Computed values

RPBE run on ZrSi2O6 [C2, monoclinic], +2% uniaxial strain parallel to [100] (remark: doubtful) finished: electron effective mass = 1.22 m_0
WC run on cubic BaTiO3 [Pm-3m, cubic], +3% uniaxial strain parallel to [001] finished: electron effective mass = 0.59 m_0; vs expt.: BaTiO3 (P4mm): electron mass = 6.5 m_e (n-type)
DFT (PBEsol) run on ScAl3N4 [P3m1, trigonal] finished: electron effective mass = 0.93 m_0
DFT (PBEsol) run on Mg3SeTe2 [P3m1, trigonal] finished: electron effective mass = 0.20 m_0
DFT (PBE) run on MgCd2HgTe4 [Amm2, orthorhombic] finished: electron effective mass = 0.04 m_0
DFT (PBEsol) run on CdSnO3 [R32], -1.6% biaxial strain in the (11-20) plane finished: electron effective mass = 0.15 m_0
DFT (PBEsol) run on MgZnIr4O8 [F-43m] (remark: doubtful) finished: electron effective mass = 0.46 m_0
DFT (PBEsol) run on LiMgBO3 [C2/c, monoclinic] finished: electron effective mass = 0.53 m_0
GFN1-xTB (tight binding) run on SnSi5C6 [P3m1] finished: electron effective mass = 0.83 m_0
DFT (LDA) run on Y5Ga2N7 [R3m, rhombohedral], lattice parameters set to In5Ga2N7 values finished: electron effective mass = 0.23 m_0
GFN1-xTB (tight binding) run on W4SSe7 [P3m1, trigonal], +2.4% (0001) biaxial strain, out-of-plane dimension fixed finished: electron effective mass = 0.61 m_0
PBE+D3(BJ) run on BiSeS [C2/m, monoclinic] finished: electron effective mass = 0.25 m_0
DFT (LDA) run on Cs2ClI [R-3m, rhombohedral] finished: electron effective mass = 0.34 m_0
DFT (PBE) run on In3GaTe4, free-standing 2D crystal, +3% in-plane biaxial strain finished: electron effective mass = 0.14 m_0
rSCAN run on BiAlO3 [R3m, rhombohedral] finished: electron effective mass = 1.21 m_0
DFT (PBE) run on NaScW2O8 [I-4, tetragonal] finished: electron effective mass = 2.07 m_0
r2SCAN+D3(BJ) run on Ga8Te2Se3S3 [Cm, monoclinic] finished: electron effective mass = 0.27 m_0
GFN1-xTB (tight binding) run on Zr4S5Se3, sheet, +0.8% biaxial strain in its plane (remark: doubtful) finished: electron effective mass = 1.30 m_0
mBJ run on Zn8S7Se [P3m1, trigonal] finished: electron effective mass = 0.27 m_0
DFT (PBE) run on InAlO3 [R32, rhombohedral] finished: electron effective mass = 0.28 m_0
RPBE+D3 run on Li3PS4 [I-42m], +1% uniaxial strain along [110] (remark: doubtful) finished: electron effective mass = 1.28 m_0
GFN1-xTB (tight binding) run on CuI, sheet finished: electron effective mass = 0.63 m_0
AM05 run on BeCd2HgTe4 [Pm], +0.75% biaxial strain in the (010) plane finished: electron effective mass = 0.07 m_0
DFT (r2SCAN) run on SnGeN2 [Ima2, orthorhombic], under biaxial strain of -2.25% in the (001) plane finished: electron effective mass = 0.26 m_0
r2SCAN+D3(BJ) run on NaKO [F-43m, cubic] finished: electron effective mass = 0.39 m_0
TASK run on HgZnS2 [P3m1] finished: electron effective mass = 0.17 m_0
revPBE run on PbZrO3 [Pm-3m, cubic] finished: electron effective mass = 0.27 m_0
PBE+D3(BJ) run on Al2SeS [R3m, rhombohedral] finished: electron effective mass = 0.46 m_0
mBJ run on CaMgNH [I-4m2, tetragonal], lattice parameters set to CaMgNF values finished: electron effective mass = 0.57 m_0
DFT (PBEsol) run on Y3AlN4 [Pm, monoclinic] finished: electron effective mass = 0.34 m_0
AM05 run on ScAlN2 [P3m1, trigonal] finished: electron effective mass = 0.30 m_0
PBE+D3(BJ) run on Cs3GaP2 [C2/c, monoclinic] finished: electron effective mass = 0.33 m_0